{"compound": "interstitial O in amorphous InGaZnO4", "system": "at a site where it rests at charge 0 as a peroxide ion, with O bonded to Ga at 2.05 Å, and O bonded to In at 2.15 Å, In at 2.21 Å, In at 2.65 Å", "method": "HSE06 hybrid DFT", "remark": "a learned potential made the glass; not checked against measurements, and a related check on crystals missed; a single hole may be bound too weakly; one site in one model; includes a lasting rearrangement of the glass", "(-1/-2) double acceptor level below the conduction band [eV]": 1.13, "(-1/-2) double acceptor level above the valence band [eV]": 1.35}
{"compound": "interstitial O in amorphous In-Ga-Zn oxide (In:Ga:Zn = 5:1:6)", "system": "at a site where it rests at charge 0 as a peroxide ion, with O bonded to Ga at 1.88 Å, In at 2.37 Å, and O bonded to Zn at 2.01 Å, Zn at 2.12 Å, In at 2.36 Å", "method": "r2SCAN meta-GGA", "remark": "a learned potential made the glass; not checked against measurements, and a related check on crystals missed; a single hole may be bound too weakly; one site in one model; includes a lasting rearrangement of the glass", "(-1/-2) double acceptor level below the conduction band [eV]": 0.59, "(0/-1) acceptor level above the valence band [eV]": 0.05, "(-1/-2) double acceptor level above the valence band [eV]": 0.52}
{"compound": "self-trapped holes (a peroxide at charge +2) in amorphous In-Ga oxide (In:Ga = 1:5)", "system": "on atoms within a few Å of an O site at the top of the valence band, originally bonded to Ga at 1.85 Å, Ga at 1.90 Å, In at 2.23 Å", "method": "HSE06 hybrid DFT", "remark": "a learned potential made the glass; not checked against measurements, and a related check on crystals missed; one site in one model", "(+2/0) transition level below the conduction band [eV]": 2.26, "(+2/0) transition level above the valence band [eV]": 1.01}
{"compound": "self-trapped holes (a peroxide at charge +2) in amorphous Ga-Zn oxide (Ga:Zn = 1:1)", "system": "on atoms within a few Å of an O site at the top of the valence band, originally bonded to Ga at 1.85 Å, Zn at 1.92 Å, Zn at 2.04 Å", "method": "r2SCAN meta-GGA", "remark": "a learned potential made the glass; not checked against measurements, and a related check on crystals missed; one site in one model", "(+2/0) transition level below the conduction band [eV]": 1.84, "(+2/0) transition level above the valence band [eV]": 0.05}
{"compound": "interstitial O in amorphous Ga-Zn oxide (Ga:Zn = 1:5)", "system": "at a site where it rests at charge 0 as a peroxide ion, with O bonded to Zn at 2.02 Å, Zn at 2.03 Å, Zn at 2.10 Å, and O bonded to Zn at 1.96 Å, Zn at 2.16 Å", "method": "HSE06 hybrid DFT", "remark": "a learned potential made the glass; not checked against measurements, and a related check on crystals missed; a single hole may be bound too weakly; one site in one model; a lower form exists; includes a lasting rearrangement of the glass", "(-1/-2) double acceptor level below the conduction band [eV]": 1.47, "(-1/-2) double acceptor level above the valence band [eV]": 1.00}